At the DFT-LDA level, a neutral Zn vacancy defect (VZn) (site 1 of 3) in Cd2 S1 Se4 Zn3 in R3m (30-atom cell) (remark: doubtful) shows a M$_{tot}$ per cell of 0.393 μB and a highest spin magnetic moment among all atomic sites of 0.091 μB.